We ran r²SCAN on ordered Ba$_{0.5}$Sr$_{0.5}$ZnSi in P$\bar{3}$m1 and found that its mean Bader effective charge Q$_{B}$ of Ba is 1.25 e, its mean Bader effective charge Q$_{B}$ of Sr is 1.40 e, its mean Bader effective charge Q$_{B}$ of Zn is -0.18 e and its mean Bader effective charge Q$_{B}$ of Si is -1.14 e.
We ran r²SCAN on V$_{6}$CrCo in Pm$\bar{3}$ and found that its reflectance at a wavelength of 450 nm is 63 %, its reflectance at a wavelength of 550 nm is 66 %, its reflectance at a wavelength of 633 nm is 69 % and its reflectance at a wavelength of 650 nm is 69 %.